Calculated properties

We ran r²SCAN on Ag5HF4 [R-3m] and found that its volume is 13 Å³/atom.
When Ir₂FeW [No. 123] (on the lattice of NbFeIr2) is calculated with r²SCAN (remark: doubtful), the shear modulus (Hill average) is 148.2 GPa, the Young's modulus (Hill average) is 374.3 GPa, the elastic constant C11 is 382.3 GPa, the elastic constant C12 is 182.1 GPa, the elastic constant C13 is 195.6 GPa and the elastic constant C33 is 471.1 GPa.
We ran WC on wurtzite InAs and found that its lowest optical phonon at the zone centre (negative if imaginary) is 37.49 cm⁻¹.
We ran PBEsol on NbZrCrN₃ [No. 107] and found that its density of states within about 0.2 eV of the Fermi level is 0.406 states/eV per atom, its spin polarisation near the Fermi level is -0.92 %, its largest spin moment on one atom is 2.383 μB, its magnetocrystalline anisotropy (positive for an easy axis) is -0.021 meV/atom, its magnetocrystalline anisotropy per volume (positive for an easy axis) is -0.313 MJ/m³ and its orbital moment of the most magnetic element is -0.024 μB.